Computed values

triclinic C14H13CuN3OS (space group P-1, No. 2)
functional: r²SCAN+rVV10
electron mass (at 24° from the normal to the bc plane): 7.6 m_e
electron mass (at 5° from [1−1−1]): 25 m_e

orthorhombic AgBiCl2S (space group Cmcm, No. 63)
functional: DFT-r2SCAN
field gradient Vzz (S): -7.20 ×10²¹ V/m²
field gradient's asymmetry (S): 0.33
quadrupole coupling size (S): 12.1 MHz
highest NQR line (S): 6.15 MHz
field gradient Vzz (Cl): 5.75 ×10²¹ V/m²
field gradient's asymmetry (Cl): 0.32

rhombohedral SbSeSn (space group R-3m, No. 166)
functional: r²SCAN+rVV10
distance to the next valence band: 0.89 eV

TlCrCl3 (space group Pnma)
functional: r²SCAN+U+rVV10
mean Bader charge (Tl): 0.76 e
mean Bader charge (Cr): 1.40 e
mean Bader charge (Cl): -0.72 e